With DFT (r2SCAN), we obtain for orthorhombic Ca3La3Pd4 (space group Amm2, orthorhombic) a spectral extent of optical hyperbolicity of 0.00 eV and a mean imaginary part of the interband dielectric function from 800 to 2500 nm of 37.